Computed values

## α-cristobalite SiO2(101) surface with 4.9 single silanol groups per nm², S atom (in CoHS; bonded to H and Co; accepting an H bond from O) of the adsorbed product of the step O-Co(C5H5)* + H2S → O-Co(SH)* + CpH (earlier: CoCp2 binds at O-H and loses Cp as CpH), surface coverage 0.61 nm⁻²
r2SCAN on r2SCAN+rVV10 geometries results
remark: the product may have lower forms
ground-state Bader charge of S: -0.41 e
final-state Bader charge of S, including the core-hole charge: -0.25 e
Bader electrons gained by the adsorbate upon core-hole creation (overestimates the charge transfer): 0.27

## the reaction CH3N(CH3)CH2CH2* → N(CH3)2* + C2H4* on Al-terminated Ni2Al3(10-11)
RPBE//rev-vdW-DF2 results
forward activation barrier from the adsorbed reactant: 1.14 eV

## SiH4/Si-terminated TaSi2(10-12) with an I precoverage of 6.5 nm⁻², lateral cell area: 1.53 nm²
rev-vdW-DF2 results
remark: this method missed its lab check on clean surfaces; the surface itself rearranges; an adsorbed state may be short-lived; the search may have missed a lower arrangement of the layer
adsorption energy E_ads (negative = bound): -0.22 eV

## w-aluminum nitride, pair made of a germanium-for-aluminum substitution and a hafnium-for-aluminum substitution, charge state 0
r²SCAN results
remark: such values missed their lab check, which had only other elements
initial-state EB(defective) − EB(pristine) for Al 2p, averaged over 2 atoms 2.8 Å from the defect center: 0.18 eV
initial-state ΔBE(Al 2p) vs. defect-free crystal (single atom at r = 2.9 Å from defect center): -0.27 eV
initial-state EB(defective) − EB(pristine) for Al 2p, averaged over 2 atoms 3.4 Å from the defect center: 0.19 eV
initial-state ΔBE(Al 2p) vs. defect-free crystal (single atom at r = 3.7 Å from defect center): -0.05 eV
initial-state ΔBE(Al 2p) vs. defect-free crystal (single atom at r = 3.9 Å from defect center): -0.12 eV